Simulation summary

| crystal | system | theory | remark | activation barrier from the adsorbed state [eV] | transition-state energy relative to the separated reactants [eV] |
|---|---|---|---|---|---|
| bare TiN(100) surface | reaction RuCpEt(CO)2 → C9H9O2Ru* + H* (by C-H scission, with the H going to the surface's N; RuCpEt(CO)2 = dicarbonyl(cyclopentadienyl)(ethyl)ruthenium), 1.16 nm² periodic slab model | rev-vdW-DF2//r2SCAN+rVV10 | r2SCAN+rVV10 missed its lab check on barriers | 1.43 | 0.15 |